Calculations on polar orthorhombic (Pca21) HfO2 with Gd on 6.25% of the cation sites and Ta on 6.25% of the cation sites (stress-free, one quasi-random Hf28Gd2Ta2O64 cell) with DFT-r2SCAN (remark: not checked against measurements; 4f levels left out) yield a calculated band gap Eg (counting any defect levels) of 4.23 eV.
Calculations on the reaction [C5H7O2]* + Mo(C6H6)2 → [C5H7O2]Mo(C6H6)* + C6H6 at a full inhibitor layer of acetylacetone (enol) (bound by Hacac → C5H7O2* + ½ H2; 3.4 per nm²) on clean (100) surface of TiN (in-plane cell area 1.78 nm², pressure of the gas 10 Pa) with transition-state theory on r2SCAN+rVV10 (remark: not checked against measurements; a higher saddle may lie on the way; a spectator ligand has slipped on or left its metal; an unconfirmed saddle; with estimated vibrations) yield a log10 of the reverse rate constant in s⁻¹ at 250 °C of -11.7.
Calculations on hcp Ru(11-20) roughened by 0.75 monolayer of its own atoms on random lattice sites (mean of 2 samples, 80 Å² surface cell) with LAK + Boltzmann transport (remark: the same calculation in r2SCAN missed its lab check) yield a diffusivity of surface scattering, 1 - p (0 if perfectly specular) of 0.805, a surface-scattering contribution to the resistivity–thickness product per surface, thick-film limit, averaged over current directions of 6.18 μΩ cm nm, a dρ/d(1/t) per surface in the thick-film limit, J ∥ [0001] of 3.53 μΩ cm nm and a dρ/d(1/t) per surface in the thick-film limit, J ∥ [1-100] of 8.83 μΩ cm nm.
Calculations on C15 HfMo2 (r2SCAN lattice parameters and atomic positions) with r2SCAN+SOC yield a specific Sharvin conductance, (001) plane of 0.610 ×10¹⁵ S/m², a specific Sharvin conductance, (110) plane of 0.618 ×10¹⁵ S/m² and a specific Sharvin conductance, (111) plane of 0.604 ×10¹⁵ S/m².
With r2SCAN ΔSCF, we obtain for a nearest-neighbor P_Si–B_Ge pair in zinc blende SiGe (an ordered alloy, charge 0, atom: Ge with 3 Si at 2.41 to 2.43 Å and 1 P at 2.43 Å, 2.4 Å from the defect) (remark: such values missed their lab check; one k-point can split like atoms by about 0.3 eV) a Ge 2p core-level shift relative to the perfect crystal of 0.40 eV, an initial-state term of ΔEB(Ge 2p) (defective minus perfect crystal) of 0.39 eV and a final-state term of the Ge 2p CLS (referenced to the defect-free bulk) of 0.01 eV.
Calculations on Rh2Ga9 (P21/c) (r2SCAN structure, axes b < a < c) with r2SCAN + Boltzmann transport with a constant mean free path (remark: not checked against measurements) yield an orbital MR (B ⊥ I, Bλ = 100 T nm, three-axis average) of 3.5 %, an orbital MR (B ⊥ I, Bλ = 1000 T nm, three-axis average) of 65 %, an ordinary (orbital) longitudinal magnetoresistance averaged over three axes at a field–mean-free-path product of 100 T nm of 1.7 % and an ordinary (orbital) longitudinal magnetoresistance averaged over three axes at a field–mean-free-path product of 1000 T nm of 27 %.
Calculations on the Li_Zn defect in wurtzite ZnO with DFT-HSE06 (remark: a lower state may be missing; a further charge may be stable; not checked against measurements) yield a highest stable charge q of 0.00 e and a lowest stable charge state of -1 e.
Calculations on CH3OH* → CH2OH* + H* on Co/Si-terminated CoSi2(110) with rev-vdW-DF2 (remark: this method missed its lab check) yield an activation energy from the adsorbed reactant of 1.14 eV and an apparent activation barrier, referenced to the gas-phase reactant of 0.47 eV.
With LC-ωPBE-D3(BJ)/SMD//B3LYP-D4 with no outer waters, we obtain for the aqueous conversion of [ZrF3(OH)2(H2O)]⁻ (octahedral, singlet) to [ZrF3(OH)2]⁻ (trigonal bipyramidal, singlet) (balanced by liquid water) (remark: not checked against measurements) a standard Gibbs free energy change at 25 °C of 7.7 kJ/mol.
Calculations on the gas-phase abstraction pathway from BBr3 + H to BBr2 + HBr with ωB97X-D3(BJ) yield a reaction entropy change ΔS at 298 K and a pressure of 1 bar of 53.7 J/(mol K) and a reaction zero-point energy change ΔE_ZPE of 9.7 kJ/mol.
With binary-encounter-Bethe (BEB) theory on Hartree-Fock orbitals with an ωB97M-V threshold, we obtain for gaseous Sb(SH)3 (name: tris(sulfanyl)antimony) (remark: not checked against measurements) a total cross section for ionization by electron impact at 10 eV of 0.208 Å², a total cross section for ionization by electron impact at 12 eV of 1.36 Å², a total cross section for ionization by electron impact at 15 eV of 3.89 Å², a total cross section for ionization by electron impact at 20 eV of 8.01 Å², a total cross section for ionization by electron impact at 30 eV of 12.9 Å² and a total cross section for ionization by electron impact at 50 eV of 16.0 Å².
Calculations on NO adsorbed on bare β-Ga2O3(010) (coverage 0.73 per nm², intact) with ωB97M-V//r2SCAN+rVV10 (remark: not checked against measurements; the surface is metastable, as it has a lower form; a bond of the surface opens) yield an adsorption energy, defined as E(adsorbate/surface) − E(surface) − E(free adsorbate) of -0.65 eV.
Calculations on the gas-phase EI fragmentation pathway SiHFCl + e⁻ → SiHCl + F⁺ + 2e⁻ with PBE0-D3(BJ)//ωB97X-D3(BJ) (remark: not checked against measurements) yield a minimum energy thermochemically required for the reaction at 0 K of 22.57 eV.
Calculations on the aqueous cleavage of the Si-Si bond of SiH2(OH)-SiH2BH3⁻ (a cluster model of boron-doped silicon) by HF2⁻ (1 M etchant, 3 more waters treated explicitly, associative channel) with B3LYP-D4/C-PCM (remark: this method missed its lab check; continuum solvation is poor at so high a charge) yield a ΔG at 25 °C from the lower to the upper of the two points defining the ωB97M-V barrier of 153.5 kJ/mol.
With r2SCAN ΔSCF, we obtain for a nearest-neighbor N_O–C_O pair in alpha-Al2O3 (R-3c, no. 167) (charge +3, atom: Al with 4 O at 1.74 to 1.96 Å, 1 N at 1.99 Å and 1 C at 2.22 Å, 2.0 Å from the defect) (remark: such values missed their lab check, which had only other elements) an Al 2p core-level shift relative to the perfect crystal of 1.53 eV, an initial-state term of ΔEB(Al 2p) (defective minus perfect crystal) of 1.62 eV and a final-state term of the Al 2p CLS (referenced to the defect-free bulk) of -0.09 eV.
Calculations on Sc,Nb:HfO2, orthorhombic Pbcn, 6.25% Sc + 6.25% Nb on cation sites (cell and ions relaxed to zero stress, single Hf28Sc2Nb2O64 SQS cell) with DFT (LDA) (remark: not checked against measurements) yield a calculated band gap Eg (counting any defect levels) of 3.70 eV.
With DFT-r2SCAN, we obtain for Al–Ge co-doped polar o-phase ZrO2 (Pca2_1) with Al on 12.5% and Ge on 6.25% of cation sites, compensated by vacancies on 3.12% of O sites (cell and ions relaxed to zero stress, single Zr26Al4Ge2O62 SQS cell) (remark: the polar phase is strongly distorted) a mean strain-clamped static permittivity, electronic plus ionic of 26.1, a clamped static relative permittivity along a (long axis) of 19.6, a static dielectric tensor component ε22 at constant strain of 28.0 and a κ along the polar axis c (static, fixed strain) of 30.8.
Calculations on gaseous AsOI2 (name: diiodooxoarsenic) with PBE0-D3(BJ)//ωB97X-D3(BJ) (remark: not checked against measurements) yield a vertical ionisation energy (VIE) of 9.25 eV, an adiabatic ionization potential with rearrangement of the cation of 8.34 eV and an EA_adiab of 3.99 eV.
Calculations on the As_Si defect in alpha-Si3N4 (P31c, no. 159) (6c site, 4-fold coordinated by nitrogen, average site–N distance 1.74 Å) with G₀W₀@r2SCAN + r2SCAN relaxation energies (remark: an unsure finite-size correction; the host's gap may be too narrow; not converged with the cell's size; not checked against measurements) yield a (3−/−) CTL above the VBM of 5.58 eV.
Calculations on cubic Pt2ZrIn (Fm-3m, no. 225) (r2SCAN lattice parameters and atomic positions) with r2SCAN+SOC + Boltzmann transport with a constant mean free path (remark: not checked against measurements; the lattice has imaginary phonons at 295 K in one or more functionals) yield an orbital MR (B ⊥ I, Bλ = 100 T nm, three-axis average) of 1.3 %, an orbital MR (B ⊥ I, Bλ = 1000 T nm, three-axis average) of 45 %, an ordinary (orbital) longitudinal magnetoresistance averaged over three axes at a field–mean-free-path product of 100 T nm of 0.72 % and an ordinary (orbital) longitudinal magnetoresistance averaged over three axes at a field–mean-free-path product of 1000 T nm of 17 %.
Calculations on the recoil ejection of Cl from the surface of H/Si(111) (initially one H atop each surface Si) with 5.2 × 10¹⁴ cm⁻² of added HCl (PKA: outermost Cl with 1 Cl–Si bond to the surface, direction: outward normal, cell: 1.15 nm², temperature: 0 K) with DFT-r2SCAN yield a Cl–Si internuclear separation for the bond holding it to the surface before the recoil is applied of 2.04 Å and a pre-kick Bader charge of the kicked Cl of -0.73 e.
Calculations on the aqueous reaction HF + [SiH(OH)(BH3)(SiH3)]⁻ → [SiF(OH)(BH3)(SiH3)]⁻ + H2 (1 M in pure H2O, no dissociation, no explicit solvent waters) with DLPNO-CCSD(T)/CBS//B3LYP-D4 plus ωB97M-V/SMD solvation (remark: ωB97M-V favors borates' fluorination far too much, to judge by measurements; the continuum hydrates HF too weakly; continuum solvation is poor at so high a charge) yield a ΔG at 25 °C of -117.8 kJ/mol.
With DFT-r2SCAN, we obtain for W segregated at the Σ3 (112)[1-10] symmetric tilt grain boundary in fcc Rh (areal solute density 1/0.71 nm⁻²) (remark: this method missed its lab check) an impurity segregation energy from substitutional solution in bulk rhodium, energetically most favourable site (negative if bound) of 0.07 eV.
Calculations on an O atom (neighbours Zn at 1.89 Å (which has 3 O), Zn at 1.97 Å (4 O), Zn at 2.04 Å (4 O), Zn at 2.12 Å (4 O); 3.14 Å from the defect) at an O vacancy (charge +2; the missing O was bonded to 1 In and 3 Zn; nearest metals Zn at 2.2 Å, Zn at 2.6 Å, In at 2.7 Å, Zn at 2.7 Å and Zn at 3.3 Å) in amorphous InGaZnO_x (In/Ga/Zn molar ratio 3/1/1) (broadening of 1 eV, energy axis shifted so the ZnO peak matches experiment) with r2SCAN with a full core hole (remark: not checked against measurements; a learned potential made the glass) yield an O K-edge XANES peak cross-section (only peak) of 1.30 Mb.
Calculations on SiHI(a) → SiI(a) + H(a) on the Mo(321) facet with optB88-vdW//rev-vdW-DF2 (remark: not checked against measurements) yield a ΔE of reaction with adsorbates at infinite separation of -0.47 eV.
Calculations on the gas-phase reaction Al(CH3CH(CH2)CH3)F2 → Al(CH3CHCH2)F2 + CH3 with a collision-limit estimate on ωB97M-V//PBE0-D3(BJ) with Lindemann falloff (remark: not checked against measurements) yield an upper-limit log10 k (k in s⁻¹) at 300 °C with 100 Pa of N2 as bath gas of -11.6.
With PBEsol + harmonic transition-state theory on rescaled r2SCAN geometries and vibrations, we obtain for an extra H atom in amorphous Ti37Al27C36 (mean over cells, no tunneling) (remark: not checked against measurements; for H in metallic glasses such barriers are mostly above the measured ones; a learned potential made the glass; may be off by several orders of magnitude) a log10 of the diffusion coefficient in m²/s at 25 °C of -22.0, a log10 of the diffusion coefficient in m²/s at 100 °C of -18.8 and a log10 of the diffusion coefficient in m²/s at 400 °C of -13.2.
With r2SCAN+rVV10, we obtain for hydroxylated rutile SnO2(110), with 4.7 terminal OH and 4.7 bridging OH per nm², after adsorbing 1.6 HCl per nm² (surface area of 1.29 nm² per cell) (remark: sensitive to the slab's thickness) a mean Bader charge before modification of surface O bonded to 1 H of the added atoms of -1.24 e and a final-state mean Bader charge of surface oxygen bonded to 1 added H of -1.26 e.
With DD-r2SCAN, we obtain for the Y_Hf defect in ferroelectric orthorhombic HfO2 (net magnetization 2 μB (q = +1), 1 μB (q = 0)) (remark: the same atoms are lower as another defect; such values missed their lab check) an effective phonon frequency ħΩ for charge state +1 in the +1/0 configuration coordinate diagram of 27 meV, a relaxation energy in charge state 0, from the equilibrium geometry of charge state +1 of 1.37 eV, a Huang-Rhys parameter for charge state 0, from the relaxed geometry of charge state +1 of 40, an effective phonon frequency ħΩ for charge state 0 in the +1/0 configuration coordinate diagram of 30 meV and an emission FWHM at 0 K for electron capture in charge state +1 of 0.56 eV.
Calculations on the C_i defect in alpha-quartz SiO2 (charge 0, atom: Si with 3 O at 1.61 Å and 1 C at 1.87 Å, 1.9 Å from the defect) with DFT-r2SCAN yield a net Bader charge on Si in the ground state of 3.11 e and a Bader charge difference Δq of Si (defective minus pristine crystal) of -0.12 e.
Calculations on an In atom (bonded to 5 O; 3.58 Å from the defect) at interstitial H (charge -1; as H on metal; nearest metals Zn at 1.7 Å, In at 1.8 Å, Ga at 2.8 Å, In at 3.2 Å and Zn at 3.2 Å) in amorphous InGaZnO_x (In/Ga/Zn molar ratio 1/3/2) with HSE06 on r2SCAN geometries (remark: such values missed their lab check, which had only other elements; a learned potential made the glass; the structure isn't a minimum in HSE06; usually not the lowest form at this charge) yield a ¹¹⁵In C_Q of 158 MHz.
With r2SCAN-D4//PBE0-D3(BJ), we obtain for the gas-phase reaction W(SiMe3)Cl5 → WCl5 + SiMe3 (remark: not checked against measurements; spin-orbit coupling is treated only roughly) a ΔH_diss(298 K) of the bond of 123.7 kJ/mol.